compound, space group, theory, result
C10H4Cl2N4S4, P21/c, r2SCAN+rVV10 shifted to the HSE06 gap, refractive index at a wavelength of 589 nm 3.46
Li3Ce3PaS8, "R-3m, No. 166", r2SCAN shifted to the HSE06 gap, RI at 589 nm (polarization ⊥ c) 2.18; index of refraction along c at a wavelength of 589 nm 2.22
Ag2ClF2, "Fddd, No. 70", r2SCAN shifted to the HSE06 gap, refractive index at a wavelength of 589 nm 1.59
ThCr2Si2-type RbCo2Se2, "I4/mmm, No. 139", r2SCAN shifted to the HSE06 gap, RI at 589 nm (polarization ⊥ c) 4.16; index of refraction along c at a wavelength of 589 nm 2.66
CsTlRuBr6, "P312, No. 149", r2SCAN+rVV10 shifted to the HSE06 gap, refractive index at a wavelength of 589 nm 0.93
Cs2AgCl5, I4mm, r2SCAN+rVV10 shifted to the HSE06 gap, refractive index at a wavelength of 589 nm 0.31
C18H8B2N4S4, "P-1, No. 2", r2SCAN+rVV10 shifted to the HSE06 gap, refractive index at a wavelength of 589 nm 1.84
TlFe2PdCl8, "C2/m, No. 12", r2SCAN+U+rVV10 shifted to the HSE06 gap, refractive index at a wavelength of 589 nm 1.58; α_dir(589 nm) 15 per μm